Computed values

Calculations on a pair made of Y substituting for Ca and O substituting for F (Y_Ca–O_F) in fluorite CaF₂ (charge 0, C3v symmetry, local vibrational mode: the 2nd highest of 2, 2-fold degenerate) with DFT-r2SCAN (remark: may lie within the host's longitudinal optical band) yield a mode kinetic energy fraction on F at 2.85 Å from the defect O atom (lower value of 2 such neighbors) of 0.02, a mode KE fraction on one Ca (2.30 Å from defect O) of 0.02 and a KE(F)/KE(mode) for F at 2.75 Å from defect O (3rd highest ratio of 3 such atoms) of 0.02.
Calculations on Nb substituting for Al (Nb_Al) in MgAl₂O₄ spinel in Fd-3m, no. 227 with r2SCAN with HSE06 band edges yield a zero-phonon line for electron capture in charge state +2 of 3.74 eV, a reorganization energy for electron capture by the q = +2 defect of 1.22 eV, a mean phonon energy ħω for electron capture at q = +2 of 88 meV, a lower bound on the electron–phonon coupling strength (Huang–Rhys S) for electron capture at defect charge +2 of 13.9, a classical activation energy for non-radiative electron capture by a centre of charge +2 of 1.31 eV and an emission FWHM at room temperature for electron capture in charge state +2 of 0.79 eV.
Calculations on polar orthorhombic (Pca21) Hf0.5Zr0.5O2 with Ce on 12.5% of the cation sites ((111) film at -2% biaxial strain, one quasi-random Hf14Zr14Ce4O64 cell, uniform polarization reversal with the polar and spacer layers swapping roles) with r2SCAN+rVV10 (remark: this method missed its lab check; real films switch at far lower fields) yield an Ec (intrinsic, max. path slope, forward) of 7.1 MV/cm and an intrinsic coercive field from max. dE/dP along the path, backward switching of 4.7 MV/cm.
Calculations on the gas-phase oxidative addition Ru(PhEt) + PH3 → RuH(PhEt)(PH2) (PhEt: ethylbenzene) with r2SCAN-D4//ωB97X-D3(BJ) (ωB97X-V for some structures) (remark: the same calculation in ωB97M-V missed its lab check on transition metals' reaction enthalpies) yield an enthalpy change of the reaction at 298 K of -256.8 kJ mol⁻¹.
With DD-RSH-CAM, we obtain for Bi substituting for S (Bi_S) in zinc blende CdS (remark: spin-orbit coupling matters here, and is left out; this method missed its lab check) a (3+/1+) CTL above the VBM of 0.82 eV, a (3+/1+) CTL below the CBM of 1.86 eV, a (1+/0) CTL above the VBM of 1.32 eV, a donor ionization energy (1+/0) of 1.36 eV, an acceptor ionization energy (0/1−) of 1.89 eV and a (0/1−) CTL below the CBM of 0.79 eV.
With PBE0-D3(BJ)/SMD//B3LYP-D4, we obtain for the aqueous cleavage of the Si-As bond of SiH2(OH)-AsH2 (a cluster model of arsenic-doped silicon) by acid hydrolysis with H3O⁺ (3 further explicit waters, etchant at 1 mol/L, associative path) (remark: this method missed its lab check; no saddle was found, so a constrained structure stands in for it; in ωB97M-V/SMD it lies below a neighboring minimum, so is no barrier from that side; probably too high, as the hydronium must stay beside the bond) a Gibbs free energy of TS2 (Si–O bond formation) relative to the separated reactants at 25 °C of 65.0 kJ mol⁻¹.
With HSE06 on r2SCAN+rVV10 geometries, we obtain for N:HfO₂ (antipolar Pbca, N on 3.12% of anion sites, compensating V_O on 1.56% of O sites) (epitaxially constrained to the polar phase's +2% biaxially strained (111) plane, in its own most stable orientation, Hf₃₂O₆₁N₂ cell) (remark: not checked against measurements) a relative energy (polar Pca2_1 film = 0) of -6.4 meV per formula unit.
With DFT-r2SCAN, we obtain for cleavage along the (101) plane of VAl₃ in I4/mmm, no. 139 (D0₂₂, 0.85 Å interlayer spacing across the cut, pure-Al outer layer on each face) (remark: r2SCAN probably overstates the clean faces' magnetism) a normal traction Tn at rigid opening δ = 0.15 Å of 12.9 GPa, a normal traction Tn at rigid opening δ = 0.3 Å of 21.1 GPa, a normal traction Tn at rigid opening δ = 0.45 Å of 25.8 GPa, a normal traction Tn at rigid opening δ = 0.6 Å of 27.5 GPa, a normal traction Tn at rigid opening δ = 0.8 Å of 26.3 GPa and a normal traction Tn at rigid opening δ = 1.05 Å of 22.5 GPa.
Calculations on a Si vacancy near the SiO₂/relaxed Si₀.₅Ge₀.₅(001) interface (in Si₀.₅Ge₀.₅, 8.9 Å off interface 2, site with 2 Ge and 2 Si bonds, EF − E_VBM(Si₀.₅Ge₀.₅) = 0, Si as reservoir) with DFT-r2SCAN (remark: one site in one model; not converged with the cell's size; not checked against measurements) yield a ΔHf (q = -1) of 3.69 eV.
Calculations on the reaction Cu(CF3C(O)CC(CF3)O)(cod)* → Cu(cod)* + CF3C(O)CC(CF3)O* on Al/Cu-terminated η2-CuAl(001) (axes b < c < a) (cod: 1,5-cyclooctadiene) with harmonic transition-state theory on RPBE//rev-vdW-DF2 yield a log₁₀ of the forward rate constant kf (s⁻¹) at 200 °C of 11.0, a log₁₀ of the forward rate constant kf (s⁻¹) at 300 °C of 11.3, a log₁₀ of the forward rate constant kf (s⁻¹) at 400 °C of 11.6 and a log10 of the reverse rate coefficient in s⁻¹ per surface site at 300 °C, for unit coverages of the reacting species of 6.6.
With rev-vdW-DF2, we obtain for the band of the O-H stretch of weakly hydrogen-bonded OH bonded to Hf and Si (one mode per cell) at the reacting site after the step O-HfCl3* + H → O-HfCl2* + HCl (earlier: HfCl4 binds at O-H and loses Cl as HCl) on OH-terminated α-cristobalite SiO₂(101) with 4.9 single Si-OH groups per nm² (computational cell 1.6 nm² in area) (remark: such values missed their lab check in r2SCAN+rVV10; the product may have lower forms) a band position (harmonic approximation) of 3431 cm^-1.
Calculations on a pair made of H at an interstitial site and C substituting for O (Hᵢ–C_O) in corundum (Al₂O₃) (net magnetization 1 μB (q = 0), 0 μB (q = -1)) with HSE06 + one-dimensional multiphonon theory (remark: other routes probably dominate; depends on where the coupling is taken; such values missed their lab check badly, and real capture can be far faster) yield a σp (direct multiphonon, 300 K, q = -1) of 2e-20 cm², a σp (direct multiphonon, 150 K, q = -1) of 2.5e-20 cm², a σp (direct multiphonon, 450 K, q = -1) of 3.5e-20 cm², a Cp (300 K, direct multiphonon capture, defect charge q = -1 before capture) of 1.6e-13 cm³/s and an Ea(σp) near 300 K, q = -1 before capture of 0.02 eV.